DFT results

At the r2SCAN molecular dynamics level, the recoil ejection of H2O from the surface of reconstructed OH-terminated a-Al₂O₃ surface (single 1.923 eV recoil event, entire H₂O fragment knocked perpendicularly away from the surface, initially held by 1 O–Al bond with its O atom 1.98 Å lower than the highest atom, lateral cell area 1.11 nm², 0 K) (remark: may be off, as the trajectory didn't conserve energy well; a learned potential made the glass) shows a vertical displacement of H₂O at 206.8 fs of 3.52 Å.